{"compound": "α-BaAl₂Ge₂", "method": "r2SCAN + SOC", "remark": "The undoped crystal's own electrons and holes change the coefficient by 10 μV/K or more up to 10²⁰ per cm³ at 300 K, up to 10²⁰ at 600 K and up to 10²⁰ at 900 K, and the second set's often at heavier doping and lower temperature too. Those values, of which some even have their sign reversed, hang on the overlap, and on giving electrons and holes the same relaxation time. r2SCAN can close a real gap. HSE06 gives these bands no gap", "Seebeck tensor component S_cc at 300 K without doping [uV/K]": 32, "Seebeck tensor component S_cc at 600 K without doping [uV/K]": 42, "Seebeck tensor component S_cc at 900 K without doping [uV/K]": 48}
{"compound": "hexagonal YAl₃C₃", "space_group": "P6₃/mmc, #194", "method": "HSE06 + SOC", "intrinsic Seebeck coefficient along the a axis at 300 K [uV/K]": -727, "intrinsic Seebeck coefficient along the a axis at 600 K [uV/K]": -446, "intrinsic Seebeck coefficient along the a axis at 900 K [uV/K]": -335, "Seebeck tensor component S_cc at 300 K without doping [uV/K]": 655, "Seebeck tensor component S_cc at 600 K without doping [uV/K]": 344, "Seebeck tensor component S_cc at 900 K without doping [uV/K]": 226}
{"compound": "double half-Heusler Ti₂Ni₂InSb", "method": "HSE06 + SOC", "intrinsic Seebeck coefficient along the a axis at 300 K [uV/K]": -387, "intrinsic Seebeck coefficient along the a axis at 600 K [uV/K]": -186, "intrinsic Seebeck coefficient along the a axis at 900 K [uV/K]": -145, "Seebeck tensor component S_cc at 300 K without doping [uV/K]": -345, "Seebeck tensor component S_cc at 600 K without doping [uV/K]": -237, "Seebeck tensor component S_cc at 900 K without doping [uV/K]": -194}
{"compound": "monoclinic Au₃P₁₁", "space_group": "Cm, #8", "method": "r2SCAN + SOC", "remark": "The undoped crystal's own electrons and holes change the coefficient by 10 μV/K or more up to 10¹⁸ per cm³ at 900 K, and the second set's often at heavier doping and lower temperature too. Those values hang on the gap, and on giving electrons and holes the same relaxation time. r2SCAN usually makes a gap too narrow. HSE06 gives these bands a gap of 1.06 eV", "undoped Seebeck coefficient at 600 K [uV/K]": 166, "undoped Seebeck coefficient at 900 K [uV/K]": 124}
{"compound": "trigonal SrMg₂BiSb", "space_group": "P3m1, #156", "method": "r2SCAN + SOC", "remark": "The undoped crystal's own electrons and holes change the coefficient by 10 μV/K or more up to 10¹⁸ per cm³ at 900 K, and the second set's often at heavier doping and lower temperature too. Those values hang on the gap, and on giving electrons and holes the same relaxation time. r2SCAN usually makes a gap too narrow. HSE06 gives these bands a gap of 0.86 eV", "intrinsic Seebeck coefficient along the a axis at 600 K [uV/K]": -189, "intrinsic Seebeck coefficient along the a axis at 900 K [uV/K]": -181, "Seebeck tensor component S_cc at 600 K without doping [uV/K]": 390, "Seebeck tensor component S_cc at 900 K without doping [uV/K]": 291}
{"compound": "rhombohedral Bi₃In₃S₈", "space_group": "R3̄m, #166", "method": "HSE06 + SOC", "undoped Seebeck coefficient at 300 K [uV/K]": -4, "undoped Seebeck coefficient at 600 K [uV/K]": -7, "undoped Seebeck coefficient at 900 K [uV/K]": -9}
{"compound": "tetragonal Ba₄Hf₃S₁₀", "space_group": "I4/mmm, #139", "method": "r2SCAN + SOC", "remark": "The undoped crystal's own electrons and holes change the coefficient by 10 μV/K or more up to 10¹⁹ per cm³ at 900 K, and the second set's often at heavier doping and lower temperature too. Those values hang on the gap, and on giving electrons and holes the same relaxation time. r2SCAN usually makes a gap too narrow. HSE06 gives these bands a gap of 1.43 eV", "intrinsic Seebeck coefficient along the a axis at 600 K [uV/K]": -649, "intrinsic Seebeck coefficient along the a axis at 900 K [uV/K]": -431, "Seebeck tensor component S_cc at 600 K without doping [uV/K]": 932, "Seebeck tensor component S_cc at 900 K without doping [uV/K]": 614}
{"compound": "CaSnS2", "space_group": "P21/m", "method": "r2SCAN + SOC", "remark": "The undoped crystal's own electrons and holes change the coefficient by 10 μV/K or more up to 10¹⁸ per cm³ at 900 K, and the second set's often at heavier doping and lower temperature too. Those values hang on the gap, and on giving electrons and holes the same relaxation time. r2SCAN usually makes a gap too narrow. HSE06 gives these bands a gap of 0.81 eV", "intrinsic Seebeck coefficient along the least conductive principal axis at 300 K [uV/K]": -1019, "intrinsic Seebeck coefficient along the least conductive principal axis at 600 K [uV/K]": -607, "intrinsic Seebeck coefficient along the least conductive principal axis at 900 K [uV/K]": -468}
{"compound": "stannite-type Cu₂MgSnS₄", "method": "r2SCAN + SOC", "remark": "The undoped crystal's own electrons and holes change the coefficient by 10 μV/K or more up to 10¹⁸ per cm³ at 600 K and up to 10¹⁹ at 900 K, and the second set's often at heavier doping and lower temperature too. Those values, of which some even have their sign reversed, hang on the gap, and on giving electrons and holes the same relaxation time. r2SCAN usually makes a gap too narrow. HSE06 gives these bands a gap of 1.47 eV", "intrinsic Seebeck coefficient along the a axis at 300 K [uV/K]": -669, "intrinsic Seebeck coefficient along the a axis at 600 K [uV/K]": -306, "intrinsic Seebeck coefficient along the a axis at 900 K [uV/K]": -190, "Seebeck tensor component S_cc at 300 K without doping [uV/K]": -817, "Seebeck tensor component S_cc at 600 K without doping [uV/K]": -380, "Seebeck tensor component S_cc at 900 K without doping [uV/K]": -248}
{"compound": "orthorhombic LaPS", "space_group": "Pnma, #62", "method": "HSE06 + SOC", "intrinsic Seebeck coefficient along the a axis at 600 K [uV/K]": -364, "intrinsic Seebeck coefficient along the a axis at 900 K [uV/K]": -266, "undoped b-axis Seebeck coefficient at 600 K [uV/K]": -519, "undoped b-axis Seebeck coefficient at 900 K [uV/K]": -349, "Seebeck tensor component S_cc at 600 K without doping [uV/K]": -621, "Seebeck tensor component S_cc at 900 K without doping [uV/K]": -434}
{"compound": "monoclinic NbO₂", "space_group": "P2₁/c, #14", "method": "r2SCAN + SOC", "remark": "The undoped crystal's own electrons and holes change the coefficient by 10 μV/K or more up to 10¹⁹ per cm³ at 600 K and up to 10²⁰ at 900 K, and the second set's often at heavier doping and lower temperature too. Those values, of which some even have their sign reversed, hang on the gap, and on giving electrons and holes the same relaxation time. r2SCAN usually makes a gap too narrow. HSE06 gives these bands a gap of 1.16 eV", "intrinsic Seebeck coefficient along the least conductive principal axis at 300 K [uV/K]": 109, "intrinsic Seebeck coefficient along the least conductive principal axis at 600 K [uV/K]": 29, "intrinsic Seebeck coefficient along the least conductive principal axis at 900 K [uV/K]": -23}
{"compound": "TiP2S6", "space_group": "Fdd2", "method": "r2SCAN + SOC", "intrinsic Seebeck coefficient along the a axis at 900 K [uV/K]": 774, "undoped b-axis Seebeck coefficient at 900 K [uV/K]": 623, "Seebeck tensor component S_cc at 900 K without doping [uV/K]": 387}
{"compound": "monoclinic Sr₂Sb₂O₂Se₃", "space_group": "C2/m, #12", "method": "r2SCAN + SOC", "remark": "The undoped crystal's own electrons and holes change the coefficient by 10 μV/K or more up to 10¹⁸ per cm³ at 900 K, and the second set's often at heavier doping and lower temperature too. Those values hang on the gap, and on giving electrons and holes the same relaxation time. r2SCAN usually makes a gap too narrow. HSE06 gives these bands a gap of 1.12 eV", "undoped Seebeck coefficient at 600 K [uV/K]": -17, "undoped Seebeck coefficient at 900 K [uV/K]": 22}
{"compound": "SrV2O6", "space_group": "P-31m", "method": "r2SCAN + SOC", "undoped Seebeck coefficient at 900 K [uV/K]": -320}
{"compound": "rhombohedral InS", "space_group": "R3m, #160", "method": "HSE06 + SOC", "undoped Seebeck coefficient at 900 K [uV/K]": -394}
{"compound": "hexagonal YCuPb", "space_group": "P6₃mc, #186", "method": "r2SCAN + SOC", "remark": "The undoped crystal's own electrons and holes change the coefficient by 10 μV/K or more up to 10²⁰ per cm³ at 300 K, up to 10²⁰ at 600 K and up to 10²¹ at 900 K, and the second set's often at heavier doping and lower temperature too. Those values, of which some even have their sign reversed, hang on the overlap, and on giving electrons and holes the same relaxation time. r2SCAN can close a real gap. HSE06 gives these bands no gap", "intrinsic Seebeck coefficient along the a axis at 300 K [uV/K]": -16, "intrinsic Seebeck coefficient along the a axis at 600 K [uV/K]": -28, "intrinsic Seebeck coefficient along the a axis at 900 K [uV/K]": -34, "Seebeck tensor component S_cc at 300 K without doping [uV/K]": -22, "Seebeck tensor component S_cc at 600 K without doping [uV/K]": -37, "Seebeck tensor component S_cc at 900 K without doping [uV/K]": -41}
{"compound": "trigonal WMo₃Te₂Se₆", "space_group": "P3m1, #156", "method": "HSE06 + SOC", "intrinsic Seebeck coefficient along the a axis at 600 K [uV/K]": -175, "intrinsic Seebeck coefficient along the a axis at 900 K [uV/K]": -161}
{"compound": "monoclinic BiInS₃", "space_group": "P2₁/m, #11", "method": "r2SCAN + SOC", "remark": "The undoped crystal's own electrons and holes change the coefficient by 10 μV/K or more up to 10¹⁸ per cm³ at 900 K, and the second set's often at heavier doping and lower temperature too. Those values hang on the gap, and on giving electrons and holes the same relaxation time. r2SCAN usually makes a gap too narrow. HSE06 gives these bands a gap of 1.39 eV", "undoped Seebeck coefficient at 600 K [uV/K]": -294, "undoped Seebeck coefficient at 900 K [uV/K]": -132}
{"compound": "hexagonal ordered WSe₀.₅S₁.₅", "space_group": "P6̄m2, #187", "method": "r2SCAN + SOC", "remark": "The undoped crystal's own electrons and holes change the coefficient by 10 μV/K or more up to 10¹⁸ per cm³ at 900 K, and the second set's often at heavier doping and lower temperature too. Those values hang on the gap, and on giving electrons and holes the same relaxation time. r2SCAN usually makes a gap too narrow. HSE06 gives these bands a gap of 1.14 eV", "undoped Seebeck coefficient at 600 K [uV/K]": -225, "undoped Seebeck coefficient at 900 K [uV/K]": -176}
{"compound": "trigonal Li₂CeP₂", "space_group": "P3̄m1, #164", "method": "r2SCAN + SOC", "remark": "The undoped crystal's own electrons and holes change the coefficient by 10 μV/K or more up to 10¹⁸ per cm³ at 600 K and up to 10¹⁹ at 900 K, and the second set's often at heavier doping and lower temperature too. Those values hang on the gap, and on giving electrons and holes the same relaxation time. r2SCAN usually makes a gap too narrow. HSE06 gives these bands a gap of 1.36 eV", "undoped Seebeck coefficient at 600 K [uV/K]": 790, "undoped Seebeck coefficient at 900 K [uV/K]": 562}
{"compound": "rhombohedral Pt₂S₃", "space_group": "R3̄m, #166", "method": "HSE06 + SOC", "undoped Seebeck coefficient at 300 K [uV/K]": 5, "undoped Seebeck coefficient at 600 K [uV/K]": 10, "undoped Seebeck coefficient at 900 K [uV/K]": 15}
{"compound": "rhombohedral CdAl₄P₄Se", "space_group": "R3m, #160", "method": "r2SCAN + SOC", "undoped Seebeck coefficient at 900 K [uV/K]": -613}
{"compound": "BiSbS3", "space_group": "Pnma", "method": "r2SCAN + SOC", "remark": "The undoped crystal's own electrons and holes change the coefficient by 10 μV/K or more up to 10¹⁸ per cm³ at 900 K, and the second set's often at heavier doping and lower temperature too. Those values hang on the gap, and on giving electrons and holes the same relaxation time. r2SCAN usually makes a gap too narrow. HSE06 gives these bands a gap of 1.39 eV", "undoped Seebeck coefficient at 600 K [uV/K]": -515, "undoped Seebeck coefficient at 900 K [uV/K]": -341}
{"compound": "orthorhombic ordered W₀.₅Mo₀.₅Te₂", "space_group": "Cmm2, #35", "method": "r2SCAN + SOC", "remark": "The undoped crystal's own electrons and holes change the coefficient by 10 μV/K or more up to 10¹⁹ per cm³ at 900 K, and the second set's often at heavier doping and lower temperature too. Those values hang on the gap, and on giving electrons and holes the same relaxation time. r2SCAN usually makes a gap too narrow. HSE06 gives these bands a gap of 1.07 eV", "intrinsic Seebeck coefficient along the a axis at 600 K [uV/K]": -5, "intrinsic Seebeck coefficient along the a axis at 900 K [uV/K]": -40, "undoped b-axis Seebeck coefficient at 600 K [uV/K]": -718, "undoped b-axis Seebeck coefficient at 900 K [uV/K]": -471, "Seebeck tensor component S_cc at 600 K without doping [uV/K]": 38, "Seebeck tensor component S_cc at 900 K without doping [uV/K]": -10}